Computed values

Compound; System; Method; Remark; Minimum Mg-Ru distance from the solute [Å]; Minimum Mg-Mo distance from the solute [Å]; net atomic charge of the Mg solute (Bader) [e]; Volume of the Voronoi polyhedron around the Mg solute [Å^3]
Mg solute at the CSL-matched Mo(110)‖Ru(0001) interface; lowest-energy site, 1 solute per 1.05 nm², 15:16 coincidence of surface cells, 24.7° rotation, Ru strained 3% and 0.9%; r2SCAN; an idealized interface, with no sites tried inside the Ru; 2.50; 2.71; 1.55; 16.6